crystal & symmetry & method & net spin moment [μB per atom] \\
\hline
FeMnRu$_{4}$Ta$_{2}$ & I4/mmm, no. 139 & PBEsol+SOC & 1.0 \\
PVZr & P$\bar{6}$2m, no. 189 & r2SCAN & 0.4 \\